According to vdW-DF3-opt2, LiW₂N₄H₃ (No. 160) has a calculated band gap of 1.00 eV.

According to r2SCAN, NaZnP (P4/nmm) has an ω_max(Γ) without LO-TO splitting of 301 cm⁻¹, a Raman shift of the most intense peak of 187 cm⁻¹, a scattering efficiency S of the strongest band at Raman shifts above 50 cm⁻¹ of 256.8 10⁻⁹ per cm and steradian, a differential Raman cross-section per unit volume summed over all non-LO lines above 50 cm⁻¹ of 764.7 10⁻⁹ per cm and steradian and an area of the strongest Raman peak normalized to the total area above 50 cm⁻¹ (LO phonons omitted) of 34 %.

At the HSE06 level, hexagonal OsB shows a mass per unit volume of 16.41 g/cm^3.

At the r2SCAN level, Li₂CoGe (No. 216) (without spin polarization) shows an E_form of -0.13 eV per atom.

At the PBEsol, quasi-harmonic to first order level, HoRu₂Si₂ (No. 139) shows a PBEsol mean coefficient of linear thermal expansion (CLTE) between 300 and 1000 K of 7.4 10⁻⁶/K, an orientationally averaged linear TEC α at T = 300 K (GGA-PBEsol) of 6.8 10⁻⁶/K, an average Grüneisen parameter at 300 K (PBEsol) of 1.46 and a PBEsol thermal pressure coefficient at 300 K of 3.35 MPa/K.

According to r2SCAN, ScCo₂Al (No. 225) has an E_form of -0.42 eV per atom.

At the r2SCAN level, Rb₃CrN₃ (No. 12) shows a net spin moment of 0.00 μ_B/atom.

According to r2SCAN+rVV10, RbBr₂Cl (No. 160) has a calculated Kane energy parameter of the lowest vertical band-to-band transition of 0.01 eV.

According to r2SCAN, from the Fermi surface, antiperovskite La₃InN has an average Drude plasma frequency of 3.09 eV.

According to r2SCAN, TlBaScBr₆ (No. 4) has an atomic volume of 34.0 Å³/atom.

At the r2SCAN level, BaPbSi2O6 (Cmcm) shows a calculated minimum vertical gap between the valence and conduction bands of 4.60 eV.

At the Boltzmann equation in PET-MAD, on a structure that the potential relaxed and DFT didn't level, K2AgP (Cmcm) (temperature: 300) shows a MLIP-BTE ⟨κ_lat⟩ at 300 K of 1.53 W m⁻¹ K⁻¹, a lattice contribution to the thermal conductivity at 300 K, maximum over all directions (Boltzmann transport, machine-learnt potential) of 1.94 W m⁻¹ K⁻¹, a MLIP-BTE phonon thermal conductivity at 300 K, minimised over all directions of 1.26 W m⁻¹ K⁻¹, a max/min LTC anisotropy at 300 K (MLIP-BTE) of 1.54, a direction-averaged LTC in the isotopically pure limit at 300 K (MLP-based phonon BTE) of 1.53 W m⁻¹ K⁻¹ and a mean ratio of phonon linewidth to phonon frequency at 300 K from the Boltzmann equation with MLIP force constants of 3.3 %.

At the r2SCAN level, Ba₂GaSn (No. 38) shows a net spin moment of 0.15 μ_B/atom.

At the r2SCAN, for the best-conducting or the mean polarisation level, Sr₃In (No. 225) (remark: above a zero of ε1 at 0.46 eV that is too damped to count) shows a lowest plasmon energy for the electric field along the most conductive direction or averaged over directions of 5.40 eV.

According to r2SCAN, of the electrons alone, at long wavelengths, LuGaF6 (Fm-3m) has a refractive index (RI) of 1.413 and a birefringence of 0.000.

At the r2SCAN+rVV10 level, ordered In₀.₅Al₀.₅Sb (No. 115) shows an atomic volume of 31.8 Å³/atom.